First-principles data

Q: What does RPBE//rev-vdW-DF2 give for C4* (star) → CCC* + C* on Ru(0001) (star-C4: three bare carbon atoms around a fourth) (remark: not checked against measurements)?
A: The Δ_rE for separately adsorbed species is -0.62 eV.

Task: estimate the RPBE//rev-vdW-DF2 result for the reaction CCHCHCHC(C)CC* → CCHCHCHCC* + C2* on Mo(321) (remark: not checked against measurements).
Answer: Δ_rE for separately adsorbed species -0.87 eV